When NaMgScGe2Se6 [P312] is calculated with HSE06, the calculated band-gap energy is 2.4 eV.
When Li4Zn3S5 [P-4m2] is calculated with r2SCAN, the calculated band-gap energy is 2.9 eV.
When ThPd3Au4 [P4mm] is calculated with r2SCAN, the calculated band-gap energy is 0.0 eV.
We ran HSE06 on rubidium peroxide (Rb2O2) [Immm] and found that its calculated band-gap energy is 3.4 eV.
We ran HSE06 on Ba2CaO3 (barium calcium oxide) [P-3m1] and found that its calculated band-gap energy is 3.7 eV.
When K2Sn2O3 [C2/m] is calculated with r2SCAN+rVV10, the calculated band-gap energy is 1.4 eV.
We ran HSE06 on AgBr [Cmcm] and found that its calculated band-gap energy is 1.5 eV. In experiments on AgBr (Fm-3m), the band gap is 2.8 eV.
When Be2Si2BAs5 [I-42d] is calculated with r2SCAN+rVV10, the calculated band-gap energy is 1.1 eV.
We ran DD-r2SCANH with spin-orbit coupling on GaAlSe3 (gallium aluminum selenide) [Cc] and found that its calculated band-gap energy is 2.4 eV.
We ran HSE06 on the Ni-Be compound NiBe3 [Fm-3m] and found that its calculated band-gap energy is 0.0 eV.
We ran HSE06+D3 on Cs6As2Se7 [P21/m] and found that its calculated band-gap energy is 1.9 eV.
When Zr2GeSeS4 [R3m] (start: r²SCAN) is calculated with GW (G0W0@r2SCAN), the calculated band-gap energy is 1.6 eV.
We ran r2SCANh on Ba2Sr6YbS9 (barium strontium ytterbium sulfide) [P-31m] and found that its calculated band-gap energy is 0.8 eV.
When Ra2BaSrRu2O9 [P63/mmc] is calculated with r2SCAN, the calculated band-gap energy is 1.5 eV.
When Hf2Mo2SiO12 [Pbcn] is calculated with r2SCAN, the calculated band-gap energy is 3.3 eV.
When the Th-Cu-Ag compound Th2Cu3Ag [P6/mmm] is calculated with r2SCAN, the calculated band-gap energy is 0.0 eV.